formula & space group & theory & remark & result \\
\hline
Sm4MgRu & F-43m & r²SCAN & 4f moments left out & total magnetic moment per atom 0.0 μB per atom \\
S$_{26}$V$_{13}$W & P$\bar{3}$, trigonal & r²SCAN & - & volume 18 A^3/atom \\
Ba$_2$Bi(101) surface & I4/mmm, tetragonal & r2SCAN+rVV10 & - & WF 2.3 eV \\
Ac$_4$S$_4$SeTe & P$\bar{3}$m1, trigonal & r2SCAN+rVV10 & - & E$_f$ -2.4 eV per atom \\
Fe$_5$Si$_2$Ti(101) surface & P4/mmm, tetragonal & r²SCAN & - & specific surface energy 2.4 J m-2 \\
GeMg$_6$O$_8$ & Fm$\bar{3}$m, cubic & r²SCAN & - & total magnetic moment per atom 0.0 μB per atom \\
BLi$_2$Ni$_2$ & P4/mbm, tetragonal & r²SCAN & - & E$_f$ -0.2 eV per atom \\
Al$_3$PSe$_3$ & Pmm2, orthorhombic & r2SCAN+rVV10 & - & ρ 3.54 g/cc; ΔE vs. competing phases 10 meV atom⁻¹; cohesion energy 4.18 eV per atom \\
alpha-lithium ditellurite & - & r²SCAN & - & bulk modulus 25 GPa \\
GaGe$_2$Si$_{15}$Te$_2$(010) surface & Cmc2$_1$, orthorhombic & r2SCAN+D4 & - & specific surface energy 1.5 J m-2 \\
delta-yttrium pyrosilicate(210) surface & Pnma, orthorhombic & r²SCAN & - & specific surface energy 1.2 J m-2 \\
Be2GeSiN4 & Pc & G0W0 with spin-orbit coupling & - & theoretical E$_g$ 6.7 eV \\
Au$_2$MoO$_4$ & I4$_1$/amd, tetragonal & HSE & - & E$_f$ -1.0 eV per atom \\
HZO & P2/c, monoclinic & r²SCAN & - & theoretical E$_g$ 5.0 eV \\
Hf6OsTe2 & P-62m & GGA-PBEsol & - & G-modulus 64 GPa; modulus of elasticity 166 GPa \\
ScZr2N2Te & P63/mmc & r²SCAN & - & ρ 6.91 g/cc; ΔE vs. competing phases 268 meV atom⁻¹; cohesion energy 6.04 eV per atom; density of states at the Fermi level 0.66 per eV per atom \\
TbHSe & P-6m2 & r²SCAN & - & E$_f$ -1.7 eV per atom \\
ScInO3 & R-3 & r²SCAN & - & ρ 5.65 g/cc; ΔE vs. competing phases 37 meV atom⁻¹; cohesion energy 5.79 eV per atom \\
Cu3PSe3S & Pmn21 & HSEsol & - & theoretical minimum direct band gap 1.63 eV; theoretical electronic band gap E$_g$ with SOC included 1.55 eV; ρ 5.31 g/cc; ΔE vs. competing phases -2 meV atom⁻¹ \\
Ta2Ge2C & P63/mmc & r²SCAN & - & ρ 11.18 g/cc; ΔE vs. competing phases 122 meV atom⁻¹; cohesion energy 6.56 eV per atom; density of states at the Fermi level 0.43 per eV per atom \\
Sc$_4$Si$_3$ & I$\bar{4}$3d, cubic & r²SCAN & - & ρ 3.19 g/cc; ΔE vs. competing phases 63 meV atom⁻¹; cohesion energy 5.07 eV per atom; density of states at the Fermi level 0.13 per eV per atom \\
FrGeCl3 & Pm-3m & r2SCAN+rVV10 & - & E$_f$ -1.6 eV per atom \\
F$_2$I$_3$InRb$_2$ & P4/mmm, tetragonal & r2SCAN+rVV10 & - & volume 32 A^3/atom \\
AsIn$_3$S$_3$ & R$\bar{3}$m, rhombohedral & r2SCAN+rVV10 & - & bulk modulus 73 GPa \\